Calculated properties

Within r2SCAN+rVV10, P63/mmc Tc(10-11) on Pmmn Cu3Al(001) is found to have a work of separation W_sep of 4.15 J/m2, a smallest cross-interface atomic separation of 2.50 angstrom and a contact potential difference Φ(Tc) − Φ(Cu3Al) of 0.36 eV.

Within r2SCAN+rVV10, P63/mmc NiAs(10-10)/P212121 BaSiO3(001) (remark: this method failed a lab check: work of separation) is found to have a work of separation W_sep of 0.42 J/m2.

the Ni(111)/NaCl(110) interface was studied in r2SCAN+rVV10 (remark: this method failed a lab check: a work of adhesion's change between two substrates), where its work of separation W_sep equals 0.65 J/m2, its work of adhesion (lesser of the work of separation and twice the metal surface energy) equals 0.65 J/m2 and its wetting angle equals 138 °.

P63mc MgTe(11-20)/P4/nmm WO3(001) was studied in r2SCAN+rVV10, where its work of separation W_sep equals 0.94 J/m2, its smallest cross-interface atomic separation equals 1.96 angstrom and its interface dipole equals -0.51 eV.

Within r2SCAN+rVV10, P42/mnm MgF2(100)/Fm-3m CeO2(110) is found to have a work of separation W_sep of 0.56 J/m2, a smallest cross-interface atomic separation of 1.93 angstrom and an interface dipole of 1.59 eV.

Within r2SCAN+rVV10, P63/mcm Hf5Al3N(10-10) on Fd-3m ZnAl2S4(110) (remark: this method failed a lab check: work of separation) is found to have a work of separation W_sep of 1.66 J/m2.

Within r2SCAN+rVV10, Pm-3m RuAl(100) on R-3m Bi(01-12) is found to have a work of separation W_sep of 3.35 J/m2, a smallest cross-interface atomic separation of 2.67 angstrom and a contact potential difference Φ(RuAl) − Φ(Bi) of 0.33 eV.

the CuZn(110)/ZrO2-ended BaZrO3(001) interface was studied in r2SCAN+rVV10 (remark: this method failed a lab check: a work of adhesion's change between two substrates), where its work of separation W_sep equals 0.98 J/m2, its work of adhesion (lesser of the work of separation and twice the metal surface energy) equals 0.98 J/m2 and its wetting angle equals 113 °.

P4/mmm FePt(101) on R-3m PtCoO2(01-12) was studied in r2SCAN+rVV10, where its work of separation W_sep equals 2.68 J/m2, its smallest cross-interface atomic separation equals 1.90 angstrom and its contact potential difference Φ(FePt) − Φ(PtCoO2) equals -0.26 eV.

Within r2SCAN+rVV10, Os(0001) on CdF2(110) (fluorite structure) (remark: this method failed a lab check: a work of adhesion's change between two substrates) is found to have a work of separation W_sep of 1.26 J/m2, a work of adhesion (lesser of the work of separation and twice the metal surface energy) of 1.26 J/m2 and a wetting angle of 131 °.

Within r2SCAN+rVV10, P63/m Nb3S4(10-10)/Fd-3m ScNi2(110) is found to have a work of separation W_sep of 2.48 J/m2, a smallest cross-interface atomic separation of 2.06 angstrom and a contact potential difference Φ(Nb3S4) − Φ(ScNi2) of 0.76 eV.

Within r2SCAN+rVV10, Pmmn Cu3Al(100)/R-3m CsICl2(11-20) (remark: this method failed a lab check: work of separation) is found to have a work of separation W_sep of 1.16 J/m2.

the Cu(111)/NaF(001) interface was studied in r2SCAN+rVV10 (remark: this method failed a lab check: a work of adhesion's change between two substrates), where its work of separation W_sep equals 0.37 J/m2, its work of adhesion (lesser of the work of separation and twice the metal surface energy) equals 0.37 J/m2 and its wetting angle equals 143 °.

Within r2SCAN+rVV10, Im-3m Mo(100) on Pmc21 AlInN2(010) [wurtzite (10-10)] (remark: this method failed a lab check: work of separation) is found to have a work of separation W_sep of 3.15 J/m2.

the AgMg(110)/Nb-ended NbB2(0001) interface was studied in r2SCAN+rVV10, where its work of separation W_sep equals 3.09 J/m2, its work of adhesion (lesser of the work of separation and twice the metal surface energy) equals 2.18 J/m2, its wetting angle equals 0 ° and its vertical distance across the interface equals 2.45 angstrom.

Within r2SCAN+rVV10, I4/mmm In(101)/P6/mmm HfB2(10-11) is found to have a work of separation W_sep of 1.93 J/m2, a smallest cross-interface atomic separation of 2.34 angstrom and a contact potential difference Φ(In) − Φ(HfB2) of -0.39 eV.